DFT results

MoS2Te2Ti (space group P-6m2)
functional: r2SCAN
remark: doubtful
density of states within about 0.4 eV of the Fermi level: 0.576 states/eV per atom

C5NbTa4 (space group I4/mmm), substitutional N impurity at the C site (N_C) (next to 6 Ta), with 10% nitrogen
functional: PBE
density of states within about 0.4 eV of the Fermi level: 0.331 states/eV per atom

Hf2TaNbC4 (space group C2/m), neutral Hf vacancy (site 3 of 3), 32-atom cell
functional: PBE
remark: doubtful: it relaxed to a cell whose proportions differ from the given one's by over 8%
density of states within about 0.4 eV of the Fermi level: 0.235 states/eV per atom

GeSi2Sn (space group P3m1), substitutional As impurity at the Ge site (As_Ge) (next to 1 Si and 3 Sn), substituted fraction x = 1/8
functional: r2SCAN
density of states within about 0.4 eV of the Fermi level: 0.129 states/eV per atom

Cu3In2Li (space group P-3m1), substitutional Ag impurity at the Cu site (Ag_Cu) (site 1 of 4), with 5.56% silver
functional: optB88-vdW
density of states within about 0.4 eV of the Fermi level: 0.384 states/eV per atom

HfW3O8 (space group C2/m)
functional: optB88-vdW
density of states within about 0.4 eV of the Fermi level: 0.446 states/eV per atom

AuPtSn4 (space group R-3m), substitutional Bi impurity at the Sn site (Bi_Sn) (10-fold site), substituted fraction x = 1/16
functional: PBE
density of states within about 0.4 eV of the Fermi level: 0.487 states/eV per atom

HfN2Zr (space group P-6m2), neutral Zr-on-Hf antisite (Zr_Hf), 36-atom supercell at -1.2% (0001) epitaxial strain
functional: PBE
density of states within about 0.4 eV of the Fermi level: 0.258 states/eV per atom